Simulation summary

| compound | space group | case | functional | remark | isotropic ²⁹Si hyperfine coupling a [MHz] | axial ²⁹Si hyperfine coupling b (A∥ = a + 2b) [MHz] |
|---|---|---|---|---|---|---|
| diamond cubic Si | - | Cu–Ge defect pair (Cu_{i}–Ge_{Si}), charge 0, spin 1/2, about C2v symmetry, nucleus: Si with 3 Si at 2.35 to 2.38 Å, 1 Ge at 2.44 Å and 1 Cu at 2.45 Å, 2.45 Å from the atom with the most spin, mean of 2 alike | PBEsol on HSE06 geometries | probably depends on the cell's size; the isotropic part lacks core polarization | -24.1 | 0.09 |
| 4H-SiC | P63mc | F on C's site next to Ga on Si's site, 4H polytype, charge +1, spin 1/2, on the hexagonal site of Si and the quasi-cubic site of C, about C1 symmetry, nucleus: Si with 4 C at 1.88 to 1.89 Å, 2.91 Å from the atom with the most spin | DD-PBE0 on HSE06 geometries | this charge is never the stable one; the isotropic part lacks core polarization | -31.6 | -1.98 |